First-principles data

GaV2C in P6_3/mmc, No. 194, under uniaxial strain of +3.6% in the [11-20] direction; MS-PBEl; electronic DOS in a window of about ±0.2 eV centered on the Fermi energy: 0.602 states/eV per atom; total energy per atom referenced to zero strain: 12.35 meV per atom; uniaxial tensile stress (negative in compression): 8.214 GPa
AgAl3 in Pmmn; OFR2; electronic DOS in a window of about ±0.2 eV centered on the Fermi energy: 0.285 states/eV per atom
TiPdAuIn in F-43m, on the lattice of TiPdCuIn; GGA-PBEsol; electronic DOS in a window of about ±0.2 eV centered on the Fermi energy: 0.541 states/eV per atom; Fermi-surface average of vF: 4.322 10⁵ m/s; directionally averaged bare plasma frequency: 4.377 eV; directionally averaged resistivity–mean free path product: 12.34 10⁻¹⁶ Ω m²
Ag2La4O in I4/mmm, No. 139, same cell size and shape as La4Cu2O; HSE12s; electronic DOS in a window of about ±0.2 eV centered on the Fermi energy: 0.569 states/eV per atom